| compound | space group | case | method | remark | result | observed |
|---|---|---|---|---|---|---|
| Cs2SnGeF2Br4 | Pm | - | WC | - | computed band gap 2.61 eV | - |
| LiNbO3-type zinc metatitanate | R3c | +0.8% uniaxial strain along [1-100] | AM05 | - | computed smallest direct gap 2.967 eV | unstrained ZnTiO3 (R-3): band gap 3.1 eV |
| Pt-Cu-Ag-Zn compound PtCuAgZn | P4mm | - | HSE03+SOC | - | volume 14.6 Å³ per atom | - |
| Pd-In-Hf compound Pd2InHf | P4/mmm | - | TPSS | - | density of states within about 0.2 eV of the Fermi level 0.516 states/eV per atom; mean Fermi velocity 4.236 10⁵ m/s | - |
| Sb4O2S2TeSe | Cm | -1% uniaxial strain along [010] | HSE06+D3(BJ) | - | computed smallest direct gap 1.198 eV | - |
| BaCaOTe | P6_3mc | - | GGA-PBEsol | - | lowest optical phonon at the zone centre (negative if imaginary) 46.29 cm⁻¹; mean electronic relative permittivity 4.761; long-wavelength refractive index (mean over directions) 2.182; birefringence (extraordinary less ordinary index) -0.034 | - |
| Ga2Al2N3As | Cm | - | MACE-MPA-0 (machine-learned potential) | without LO-TO splitting | highest zone-center phonon 610 cm⁻¹ | - |
| Ag2CdGeSe2S2 | P1 | - | HSE06 | without LO-TO splitting | highest zone-center phonon 367 cm⁻¹ | - |
| GaAl5As5Sb | P3m1 | - | LDA | doubtful: the gap is so narrow that the bands may be inverted | hole mass (harmonic mean over directions) 0.250 m_e | - |
| Mg2Pd3Ga | P-3m1 | on the lattice of Mg2Pd3Sn | HSE06 | - | computed band gap 0.00 eV | - |
| ZrNbTi2N4 (zirconium niobium titanium nitride) | Pmm2 | - | GGA-PBEsol | without LO-TO splitting | highest zone-center phonon 687 cm⁻¹ | - |
| AlNb2MoW2 | C2/m | - | GGA-PBEsol | - | density 11.68 g/cm³; mean distance to the nearest neighbour 2.722 Å; lattice constant a 8.788 Å; lattice constant b 6.577 Å; lattice constant c 7.009 Å; β of the conventional cell 108.3 ° | - |
| Nb-V-W compound NbVW2 | Cmmm | - | PBEsol+DMFT | - | largest lasting moment of a d shell in the paramagnet 0.177 μB; largest instantaneous moment of a d shell 1.826 μB; mass enhancement of the quasiparticles 1.131 | - |
| SrCaS6 (strontium calcium sulfide) | P-4 | - | BEEF-vdW | - | volume 22.4 Å³ per atom | - |
| Li-In-Mn-Sn compound Li3InMn4Sn4 | I4mm | - | HSE06 | - | volume 22.1 Å³ per atom | - |
| Ag4Al3 | Immm | +2% biaxial strain in the (001) plane | EAM (force field) | doubtful: it relaxed to a cell whose proportions differ from the given one's by over 8% | energy relative to the unstrained cell 5.771 meV/atom; mean in-plane stress, positive in tension 2.583 GPa | - |
| AlMo4 | I4/m | - | BLYP | - | density of states within about 0.2 eV of the Fermi level 0.618 states/eV per atom | - |
| Ba2AuAlO4 (barium gold aluminum oxide) | P4/mmm | - | rMGGAC | - | onset of strong absorption (10 per μm) 3.166 eV; reflectance at 589 nm 15.95 %; refractive index at 589 nm 2.330; extinction coefficient at 589 nm 0.000; refractive index at 193 nm 2.082; extinction coefficient at 193 nm 0.580 | - |
| MgCd2Zn2O5 (magnesium cadmium zinc oxide) | R3m | - | SevenNet-0+D3(BJ) (machine-learned potential) | - | elastic constant C44 20.74 GPa; Poisson's ratio (Hill average) 0.391; longitudinal speed of sound in a polycrystal 5.177 km/s; transverse speed of sound in a polycrystal 2.190 km/s; elastic Debye temperature 307.4 K | - |
| Mg2Sc2Ni | I4/mmm | -1% biaxial strain in the (001) plane | MACE-MPA-0 (machine-learned potential) | - | energy relative to the unstrained cell 1.144 meV/atom; mean in-plane stress, positive in tension -0.898 GPa | - |
| HfZrTa2Si2 (hafnium zirconium tantalum silicide) | Fmm2 | - | PET-MAD-S 1.6 (machine-learned potential) | - | lowest optical phonon at the zone centre (negative if imaginary) 99.54 cm⁻¹ | - |
| SrAg2PtGe (strontium silver platinum germanide) | I4mm | - | LDA | - | volume 20.0 Å³ per atom | - |
| AlB2-type zirconium diboride | - | - | GGA-PBEsol | - | density of states within about 0.4 eV of the Fermi level 0.097 states/eV per atom | - |
| Hg4Zn4Se7S | P1 | - | HSE06 | - | computed band gap 1.07 eV | - |
| HfNbV2C4 (hafnium niobium vanadium carbide) | P2/m | - | r²SCAN | - | volume 10.4 Å³ per atom | - |
| Zr3N4 | Pnma | - | r²SCAN | without LO-TO splitting | highest zone-center phonon 780 cm⁻¹ | - |
| Pt-Ag-Ti-Cu compound Pt4AgTiCu4 | Pmmm | -1.5% biaxial strain in the (100) plane | r²SCAN | - | longest distance from Pt to its first shell of neighbours 2.880 Å; strain normal to the (100) plane 2.055 % | - |
| Si4GeSn3 | Pmm2 | - | rev-vdW-DF2 | - | density of states within about 0.2 eV of the Fermi level 0.040 states/eV per atom | - |
| Ta-W compound Ta2W3 | R-3m | - | HSE06 | - | density of states within about 0.2 eV of the Fermi level 0.488 states/eV per atom | - |
| perovskite bismuth indate | Pna2_1 | +1.5% biaxial strain in the (010) plane, other dimensions held | r²SCAN | - | energy relative to the unstrained cell 4.665 meV/atom; mean in-plane stress, positive in tension 3.378 GPa | - |
| Pb3Si5 (lead silicide) | I-42m | - | GGA-PBEsol | without LO-TO splitting | highest zone-center phonon 434 cm⁻¹ | - |
| Ga4BP5 | I-4m2 | - | GFN1-xTB (tight binding) | - | lowest optical phonon at the zone centre (negative if imaginary) 66.86 cm⁻¹ | - |